First-principles data

With the filling of voids (a learned potential's choice of filling), we obtain for LiTaTeO6 (space group R3) (element: Na) a Na atoms taken up per formula unit of 1.